We ran r2SCAN on Ti4GeSi3 [P21/m] and found that its average volume per atom is 15.0 Å3/atom.